DFT results

bare tetragonal SrTiO3(001), SrO-ended, ordered monolayer of the sulfonic acid C12H26O3S (R-SO3H → RSO3* + H*, R = dodecyl, H* on a surface anion) / BEEF-vdW on rev-vdW-DF2 geometries (remark: this kind of calculation missed its lab check) / optimal packing density among 2.2, 3.3 and 4.95 (lowest energy per molecule): 2.20 molecules/nm²